First-principles data

1. [Co(C₃H₃O₄)(H₂O)₅]²⁺ complex in water, octahedral, singlet, ligand bound by 1 carboxyl O, protonated at carboxyl O; ligand, in any protonation state: malonate: ωB97M-V/SMD//B3LYP-D4 with no outer waters Wiberg bond order of the Co–O(carboxyl) bond 0.45, lowest Co–O(H2O) WBI 0.30, highest WBI among the Co–H2O bonds 0.40